First-principles data

Q: What does MACE-MPA-0+D3(BJ) (machine-learned potential) give for InAl3PAs3 [Pmm2] (-2.4% uniaxial strain along [001])?
A: The energy relative to the unstrained cell is 2.092 meV/atom and the uniaxial stress, positive in tension is -1.154 GPa.

Q: What does MACE-MPA-0 (machine-learned potential) give for hexagonal FePdS2 [P-6m2, #187] (under uniaxial strain of -2% in the [0001] direction)?
A: The energy relative to the unstrained cell is 4.898 meV/atom and the uniaxial stress, positive in tension is -5.104 GPa.

Q: What does DFT (r2SCAN) give for monoclinic CoNi2Cu3Al6 [Pm, #6] ((001) in-plane biaxial strain of +4.5%, no out-of-plane cell relaxation) (remark: doubtful)?
A: The energy relative to the unstrained cell is 49.07 meV/atom and the mean in-plane stress, positive in tension is 12.78 GPa.

Task: estimate the MEAM (force field) result for Ni3Ti-type TiPt3 (+2.25% shear, axes [0001] and [11-20]).
Answer: energy relative to the unstrained cell 1.754 meV/atom and shear stress 1.625 GPa

Q: What does DFT (PBEsol) give for rhombohedral zinc metasilicate [R32, #155] ((0001) in-plane biaxial strain of -1.5%, no out-of-plane cell relaxation)?
A: The energy relative to the unstrained cell is 7.971 meV/atom and the mean in-plane stress, positive in tension is -9.427 GPa.

Task: estimate the DFT (r2SCAN) result for tetragonal Sc5InN6 [P4/mmm, #123] (biaxial ε_∥ = -1%, (001) plane).
Answer: energy relative to the unstrained cell 3.500 meV/atom and mean in-plane stress, positive in tension -4.594 GPa

Task: estimate the PET-OMAD-S (machine-learned potential) result for trigonal Ga2Al4P5As [P3m1, #156] (biaxial ε_∥ = -4.5%, (0001) plane).
Answer: energy relative to the unstrained cell 47.95 meV/atom and mean in-plane stress, positive in tension -8.667 GPa

Task: estimate the DFT (r2SCAN) result for monoclinic Sr6AsP2At3 [C2/m, #12] (under uniaxial strain of +2% in the [100] direction).
Answer: energy relative to the unstrained cell 2.233 meV/atom and uniaxial stress, positive in tension 1.022 GPa